Compound & Symmetry & Method & Result \\
\hline
Ta$_{3}$Nb$_{2}$CN$_{4}$ & P3m1 & rVV10 & density of states N(E) averaged over approximately E$_{F}$ ± 0.2 eV 0.319 states/eV per atom \\
NiRh$_{7}$Pd$_{2}$ & C2 & DFT-r2SCAN & density of states N(E) averaged over approximately E$_{F}$ ± 0.2 eV 1.347 states/eV per atom; spin polarization around the Fermi energy -3.57 %; highest spin magnetic moment among all atomic sites 0.963 Bohr magnetons \\